At the ωB97M-V//ωB97X-D3(BJ) level, the gas-phase ligand exchange RhCl3 + SiH(CH3)3 → RhHCl2 + SiCl(CH3)3 (remark: not checked against measurements; a ground state's spin is unsure) shows an activation enthalpy at 298 K relative to the separated reactants on the singlet surface of -130.4 kJ mol⁻¹.
According to PBE0-D3(BJ)//ωB97X-D3(BJ), the gas-phase protolysis Ta(CH3)3ClF + HF → Ta(CH3)3F2 + HCl (remark: the same calculation in ωB97M-V missed its lab check on activation energies) has an activation enthalpy at 298 K relative to the separated reactants on the singlet surface of 16.9 kJ mol⁻¹.
According to PW6B95-D3(BJ)//ωB97X-D3(BJ), the gas-phase insertion TaH3Cp2 + SiH2 → TaH2(SiH3)Cp2 (remark: the same calculation in ωB97M-V missed its lab check on activation energies) has an activation enthalpy at 298 K relative to the separated reactants on the singlet surface of -124.0 kJ mol⁻¹.
At the CCSD(T)//ωB97X-D3(BJ) level, the gas-phase oxidative addition IrCp + HI → IrHCpI (remark: the same calculation in ωB97M-V missed its lab check on activation energies; strong spin-orbit coupling is left out; its basis overbinds saddles with such heavy atoms, so the barrier is probably too low) shows an activation enthalpy ΔH‡ at 298 K for the triplet pathway from isolated reactants of -116.8 kJ mol⁻¹.
At the r2SCAN-D4//ωB97X-D3(BJ) level, the gas-phase oxidative addition RhCl(PF3) + CH3OH → RhH(CH3O)Cl(PF3) (remark: the same calculation in ωB97M-V missed its lab check on activation energies) shows an activation enthalpy ΔH‡ at 298 K for the triplet pathway from isolated reactants of 63.6 kJ mol⁻¹.
At the PW6B95-D3(BJ)//ωB97X-D3(BJ) level, the gas-phase silylation Cu(dmap)2 + Si2H6 → Cu(SiH3)(dmap) + SiH3OCH(CH2N(CH3)2)(CH3) (dmap: 1-dimethylamino-2-propoxide) (remark: not checked against measurements) shows an enthalpy of activation at 298 K (doublet pathway, from separated reactants) of 21.5 kJ mol⁻¹.
According to CCSD(T)//ωB97X-D3(BJ), the protolytic elimination of CH₃OH from TaH₂(CH₃O)₃ + H₂ to form TaH₃(CH₃O)₂ in the gas phase (remark: the same calculation in ωB97M-V missed its lab check on activation energies; the saddle lies below the separated products; its basis overbinds saddles with such heavy atoms, so the barrier is probably too low) has an activation enthalpy at 298 K relative to the separated reactants on the singlet surface of 109.4 kJ mol⁻¹.
At the ωB97M-V//ωB97X-D3(BJ) level, the gas-phase silylation MoO2Br2 + Si2Cl6 → MoO2(SiCl3)Br + SiBrCl3 (remark: not checked against measurements) shows an activation enthalpy at 298 K relative to the separated reactants on the singlet surface of 227.7 kJ mol⁻¹.
At the PBE0-D3(BJ)//ωB97X-D3(BJ) level, the gas-phase abstraction Mo((CH3)3CN)2Cl2 + CH3 → Mo(CH3C(CH2)(CH3)N)((CH3)3CN)Cl2 + CH4 (remark: the same calculation in ωB97M-V missed its lab check on activation energies) shows an enthalpy of activation at 298 K (doublet pathway, from separated reactants) of 36.2 kJ mol⁻¹.
At the ωB97M-V//ωB97X-D3(BJ) level, the gas-phase protolysis CrO2Cl2 + CH3CH(CH3)OH → CrO2(CH3CH(CH3)O)Cl + HCl (remark: this method missed its lab check on activation energies) shows an activation enthalpy at 298 K relative to the separated reactants on the singlet surface of 48.2 kJ mol⁻¹.
According to PBE0-D3(BJ)//ωB97X-D3(BJ), the gas-phase protolytic ligand exchange Si(CH₃)₂(N(CH₃)₂)(NH₂) + NH₃ → Si(CH₃)(N(CH₃)₂)(NH₂)₂ + CH₄ (remark: the same calculation in ωB97M-V missed its lab check on activation energies) has an activation enthalpy at 298 K relative to the separated reactants on the singlet surface of 184.6 kJ mol⁻¹.
According to ωB97M-V//ωB97X-D3(BJ), the protolytic elimination of HF from ReF₆ + H₂O₂ to form Re(OOH)F₅ in the gas phase (remark: this method missed its lab check on activation energies; strong spin-orbit coupling is left out) has an enthalpy of activation at 298 K (doublet pathway, from separated reactants) of 54.9 kJ mol⁻¹.
At the ωB97M-V//ωB97X-D3(BJ) level, the bimolecular oxidative-addition reaction between MoBr₄(g) and H₂O(g) producing MoH(OH)Br₄(g) (remark: this method missed its lab check on activation energies; a lower saddle may exist) shows an activation enthalpy at 298 K relative to the separated reactants on the singlet surface of 218.6 kJ mol⁻¹.
At the r2SCAN-D4//ωB97X-D3(BJ) level, SiF₄(g) + Si(CH₃)₃(N(CH₃)₂)(g) → SiF₃N(CH₃)₂(g) + SiF(CH₃)₃(g) (remark: not checked against measurements) shows an activation enthalpy at 298 K relative to the separated reactants on the singlet surface of 55.1 kJ mol⁻¹.
At the ωB97M-V//ωB97X-D3(BJ) level, the gas-phase reaction Ir(Me-amd)(CO)₂ + Cl → Ir(CH₃NC(CH₂)NCH₃)(CO)₂ + HCl (Me-amd: N,N'-dimethylacetamidinate) (remark: this method missed its lab check on activation energies) shows an enthalpy of activation at 298 K (doublet pathway, from separated reactants) of -21.4 kJ mol⁻¹.
According to ωB97M-V//ωB97X-D3(BJ), the protolytic elimination of HCl from Rh(OH)₂Cl + H₂O to form Rh(OH)₃ in the gas phase (remark: this method missed its lab check on activation energies; the saddle lies below the separated products) has an activation enthalpy at 298 K relative to the separated reactants on the singlet surface of 48.5 kJ mol⁻¹.